The reaction [C4H9S]* + Ru(EtCp)2 → EtCp* + [C4H9S]Ru(EtCp) (Ru(EtCp)2 = bis(ethylcyclopentadienyl)ruthenium) at a full inhibitor layer of butanethiol (bound by BuSH → C4H9S* + ½ H2; 5.7 per nm²), less one molecule per cell, on clean (0001) surface of ruthenium (10 Pa gas pressure, 1.57 nm² cell) was studied in transition-state theory on r2SCAN+rVV10 (remark: not checked against measurements; an inhibitor lifts off the surface, over an unknown barrier; from a constrained structure, not a true saddle; includes a rearrangement of the surface; its electronic state is in doubt; the top may be a constrained point on the way into the layer; with estimated vibrations), where its log10 of the first-order pre-exponential factor for reaction of the adsorbed species in s⁻¹ at 250 °C equals 12.8 and its log10 of the first-order rate constant for reaction of the adsorbed species, in s⁻¹, at 250 °C equals -16.7. The reaction O-[C3H9Si]* + MoO2Cl2 → O-MoO2Cl* + [C3H9Si]Cl at a full inhibitor layer of (dimethylamino)trimethylsilane (bound by SiMe3(NMe2) + H* → SiC3H9* + C2H7N; 2.8 per nm²), less one molecule per cell, on amorphous SiO2 with 4.1 OH per nm² (1.45 nm² cell, gas at 10 Pa) was studied in transition-state theory on r2SCAN+rVV10 (remark: not checked against measurements; one patch of a glass that a learned potential made; the slab has a lower form; with estimated vibrations), where its log10 of the first-order pre-exponential factor for reaction of the adsorbed species in s⁻¹ at 400 °C equals 13.2 and its log10 of the first-order rate constant for reaction of the adsorbed species, in s⁻¹, at 400 °C equals 2.1. The reaction O-H* + HfI4 → O-HfI3* + HI at a full inhibitor layer of butylphosphonic acid (bound by BuPO3H2 + OH* → PC4H10O3* + H2O; 3.3 per nm²), less one molecule per cell, on amorphous HfO2 with 6.7 OH per nm² (1.19 nm² cell, gas at 10 Pa) was studied in transition-state theory on r2SCAN+rVV10 (remark: not checked against measurements; from a constrained structure, not a true saddle; one patch of a glass that a learned potential made; the products lie above the transition state; with estimated vibrations), where its log10 of the first-order pre-exponential factor for reaction of the adsorbed species in s⁻¹ at 250 °C equals 12.3 and its log10 of the first-order rate constant for reaction of the adsorbed species, in s⁻¹, at 250 °C equals 3.4. Within transition-state theory on r2SCAN+rVV10, the reaction Hf(NMe2)4 → Hf(NMe2)3* + NMe2* (Hf(NMe2)4 = tetrakis(dimethylamido)hafnium) at a full inhibitor layer of butanal (bound by butanal → C4H7O* + ½ H2; 5.9 per nm²) on clean (110) surface of molybdenum (10 Pa gas pressure, 1.54 nm² cell) (remark: not checked against measurements; from a constrained structure, not a true saddle; with estimated vibrations) is found to have a log10 of the first-order pre-exponential factor for reaction of the adsorbed species in s⁻¹ at 250 °C of 9.0 and a log10 of the first-order rate constant for reaction of the adsorbed species, in s⁻¹, at 250 °C of -44.9.